Compound, Space group, System, Method, Heat of formation [eV per atom]
WMoSe3Te, "Pmc21, #26", "ultrathin sheet, 1L", optB88-vdW, -0.37